{"formula": "Fe9O10", "sg": "P-1", "xc": "r2SCAN+U, Reuss's bound at 300 K", "Reuss bulk modulus at 300 K by r2SCAN+U [GPa]": 155.6}